DFT results

Compound	System	Theory	Remark	Quadrupole coupling constant eQV_zz/h for titanium-47 [MHz]
ferroelectric orthorhombic hafnium(IV) oxide	O_i-Ti_Hf pair, charge -1, spin 1/2, about C1 symmetry, nucleus: Ti with 7 O at 1.86 to 2.44 Å, part of the defect, 2.96 Å from the atom with the most spin	r2SCAN on HSE06 geometries	not checked against measurements; this charge is never the stable one; the electron may be partly the host's own	40.3